Computed values

compound, symmetry, system, method, remark, result
clean cobalt (0001) surface, -, "reaction [C2H5O]* + HfCl4 → Cl* + [C2H5O]HfCl3 at a full inhibitor layer of ethanol (bound by EtOH → C2H5O* + ½ H2; 5.4 per nm²), less one molecule per cell,, 1.47 nm² cell", rev-vdW-DF2//r2SCAN+rVV10, not checked against measurements; the reference layer relaxed to a lower form; the top may be a constrained point on the way into the layer, transition-state energy referenced to the reactants at infinite separation 0.10 eV
gas-phase dissociation SiCl2(SMe2)⁺ → SiCl2 + Me2S⁺, -, -, ωB97M-V//ωB97X-D3(BJ), not checked against measurements, energy change on dissociation at 0 K 1.59 eV
InGaZnO4 (IGZO), "P2/m, No. 10", "interstitial N, Ga and Zn ordered in rows, charge +2, C1 symmetry, local vibrational mode: the highest of 3 found about its light atoms", PBEsol at r2SCAN's lattice, "its lab check passed, but had no case like this; further local modes may be missing", harmonic vibrational frequency 1154 cm-1
gas-phase abstraction Ru(cymene)(chd) + H → Ru(cyclo[C(CH(CH3)2)CHCHC(CH2)CHCH])(chd) + H2, -, "chd: 1,3-cyclohexadiene, cymene: p-cymene", ωB97X-D3(BJ), -, Hirshfeld partial charge on the Ru atom of the first product 0.33 e; length of the new H-H bond in the second product 0.76 Å; Mayer bond order of the new H-H bond in the second product 1.00
w-Al0.75Sc0.25N:Ga with Ga at 8.33% of cation sites, -, "stress-free, one quasi-random Al32Sc12Ga4N48 cell, uniform polarization reversal through the layered hexagonal structure", DFT (LDA), not checked against measurements, "ferroelectric switching energy barrier 101.2 meV per formula unit; energy of the switched state referenced to the as-built state, dopants staying on the same sites 4.7 meV per formula unit"
amorphous SiO2 with 4.1 OH per nm², -, "bis(cyclopentadienyl)ruthenium adsorbed on a full inhibitor layer of butylphosphonic acid (bound by BuPO3H2 + OH* → PC4H10O3* + H2O; 3.4 per nm²), less one molecule per cell,, 1.45 nm² cell", transition-state theory on rev-vdW-DF2//r2SCAN+rVV10, not checked against measurements; one patch of a glass that a learned potential made; the slab has a lower form; with estimated vibrations, Arrhenius activation energy for molecular desorption (250 °C) 0.75 eV; common logarithm of k_des in s⁻¹ for the molecularly adsorbed species leaving intact at 150 °C 7.3; common logarithm of k_des in s⁻¹ for the molecularly adsorbed species leaving intact at 250 °C 9.1; common logarithm of k_des in s⁻¹ for the molecularly adsorbed species leaving intact at 350 °C 10.2
"P21/c Hf0.5Zr0.5O2 with 3.12% of the cations replaced by Be, charge-balanced by O vacancies at 1.56% site concentration", -, "clamped to the polar phase's (111) plane at 0% biaxial strain, in its own lowest orientation, one quasi-random Zr16Hf15BeO63 cell", r2SCAN+rVV10, the monoclinic phase is strongly distorted, average effective coordination number of O 3.1; average first-shell bond length of O 2.098 Å
"Hf(NEtMe)4 adsorbed on fluorinated monoclinic ZrO2(-111), with 18.0 F per nm²", -, "coverage 0.75 per nm², intact", rev-vdW-DF2//r2SCAN+rVV10, "not checked against measurements; partly dissociated, with a bond stretched by over 18%; the surface is metastable, as it has a lower form; a bond of the surface opens", binding energy to the surface (negative if bound) -1.36 eV
an O vacancy with added 2 H near the interface of amorphous Al2O3 on amorphous SiO2, -, 1.2 Å into the amorphous Al2O3 from interface 1, DFT-HSE06, one site in one model; a nearby site is lower; a lower state of another sort isn't counted; not checked against measurements, "energy released on binding 2 free H atoms at constant charge 0 5.61 eV; E_b relative to 2 free H atoms (positive if bound), E_F at the CBM of a-Al2O3 5.61 eV"
the gas-phase dissociative electron attachment e⁻ + TaO2(OH) → TaO2⁻ + OH, -, -, B2GP-PLYP-D3(BJ)//ωB97X-D3(BJ), not checked against measurements, thermodynamic energy threshold E_thr at 0 K 2.75 eV
Si(111) covered with adsorbed chlorine, -, "reaction GeCl2(g) + Cl* → GeCl3* (insertion in a surface bond) at a surface Si atom, 1.15 nm² cell", HSE06-D3(BJ)//r2SCAN+rVV10, not checked against measurements, ΔE_ads of the pre-reaction complex (negative when bound) -0.39 eV; reaction energy ΔE (separated reactants → product) 0.30 eV
the product complex of the gas-phase abstraction InF3 + SiH3 → InF2 + SiH3F, -, doublet, r2SCAN-D4//ωB97X-D3(BJ), not checked against measurements, ΔH_298 with respect to the isolated reactants -237.8 kJ/mol
NbSi2 (niobium disilicide), "P6222, No. 180", "unsupported nanowire of diameter 0.65 nm with its axis along [0001], made, 15 atoms per repeat, as Nb5Si10", PBEsol on rescaled r2SCAN geometries, partly reconstructed from the ideal cut, density of states at the Fermi level 0.376 states/(eV atom)
amorphous In-Ga-Zn oxide (In:Ga:Zn = 1:3:2), -, "Zn atom (bonded to 4 O; 2.48 Å from the defect) at an O vacancy holding two H (charge +2; as one H on metal and a hydroxyl; the missing O was bonded to 2 Ga and 1 Zn; nearest metals Ga at 1.7 Å, Zn at 1.9 Å, Ga at 2.5 Å, Ga at 3.1 Å and In at 3.5 Å)", DFT-r2SCAN, such values missed their lab check; a learned potential made the glass, ⁶⁷Zn C_Q -17.1 MHz; quadrupolar asymmetry 0.73
the gas-phase reaction Pt(Me-amd)2 + H2O → Pt(OH)(Me-amd) + HMe-amd, -, "Me-amd: N,N'-dimethylacetamidinato", CCSD(T)//PBE0-D3(BJ), not checked against measurements; the saddle lies below the separated products; the barrier from the reactants' complex may be much higher, "H_TS − ΣH(separated reactants) at 298 K, one step 75.2 kJ/mol"
Al substituting for Mo at the coincidence interface of tetragonal MoSi2(110) with Ti-terminated TiN(111), -, "most stable site, one solute atom per 0.71 nm², matched at 4:9 surface cells, rotated by 0.1°, TiN strained by 0.9% and 0.6%", DFT-r2SCAN, "an idealized interface, with no sites tried inside the TiN", smallest Al-Si spacing around the Al solute 2.43 Å; smallest Al-Ti spacing around the Al solute 2.63 Å; smallest Al-Mo spacing around the Al solute 2.93 Å; Q_Bader(Al solute) 1.27 e; Hirshfeld-projected local moment on the Al impurity atom 0.00 Bohr magnetons; Voronoi atomic volume of segregated Al 14.4 Å³
Mo adatom on free-standing 1L 1H-WSe2 with one top-face Se atom exchanged for O, -, where it lands from below, r2SCAN+rVV10, -, Bader partial charge of molybdenum 0.34 e; Hirshfeld moment on Mo 5.02 Bohr magnetons; net magnetic moment (spin) 6 Bohr magnetons; shortest Mo–Se interatomic distance 2.83 Å
Ta (tantalum metal), "Im-3m, No. 229", "[1-11]-oriented step edge on the (110) face, unreconstructed, one layer high, from the vicinal (5 4 -1) surface with terraces 12.1 Å wide", DFT-PBEsol, -, reduction in step energy per period due to relaxation 136 meV; number of extra broken bonds per step period relative to the terraces (3.41 Å cutoff) 2; period along the step edge 2.84 Å; height difference between adjacent terraces 2.32 Å
In-Ga-O in the amorphous phase (In:Ga at. ratio 1:1), -, "O atom (bonded to 1 In and 2 Ga; to 1 In and 3 Ga without the defect; 1.81 Å from the defect) at interstitial H (charge -1; as a hydroxyl; nearest metals In at 2.4 Å, Ga at 2.5 Å, In at 2.5 Å, In at 2.7 Å and Ga at 3.0 Å)", DFT-r2SCAN, "such values missed their lab check; a learned potential made the glass; metals trap two of the electrons, and in HSE06 such forms are almost never as stable as charge +1; includes a lasting rearrangement of the glass", ¹⁷O quadrupolar coupling constant C_Q -5.72 MHz; quadrupolar asymmetry 0.29
bare Pnma-NiSi(010) (shortest cell edge along b), -, "C atom (in C2H5; bonded to 3 H and C) of reacted AlEt3 (split into C4H10Al (on Ni) and C2H5 (on Si)), coverage 0.89 per nm²", PBEsol ΔSCF on r2SCAN+rVV10 geometries, "not checked against measurements; the thin slab distorts; the surface is metastable, as it has a lower form; other products may be lower", "core-level C 1s binding-energy shift (relative to C bonded to 3 H and C in gaseous AlEt3, after adding the adsorbate-free surface's work function) -1.24 eV"
RuAl (ruthenium aluminide), "Pm-3m, No. 221", Co-on-Ru substitution, DFT-r2SCAN, not checked against measurements; it's magnetic in only some functionals, "relative formation energy of Co (most stable site = 0) under extreme Ru-rich conditions, at which a native defect forms at no energy cost 0.55 eV; relative formation energy of Co (most stable site = 0) under extreme Al-rich conditions, at which a native defect forms at no energy cost 0.00 eV; formation energy relative to the most stable Co site, at the midpoint of the chemical potential range 0.00 eV"
GaP, F-43m, "in tension along [100], other stresses relaxed", RPBE, not checked against measurements, critical engineering strain ε_c at peak tensile stress 32.5 %
monoclinic hafnia, -, "H-vacancy pair (H_i–V_Hf), charge -3, C1 symmetry", DFT-r2SCAN, -, d(H–O) at the defect 0.986 Å; H···O distance from the defect H atom to the nearest acceptor it points toward 1.821 Å; net spin magnetic moment 0 Bohr magnetons
single Ir adatom on bare wurtzite ZnO(10-10), -, unreacted with the surface, r2SCAN+rVV10, this method missed its lab check; rests on an intact structure that is metastable against reacting with the surface, E_b = E_slab + E_atom − E_slab+atom 2.76 eV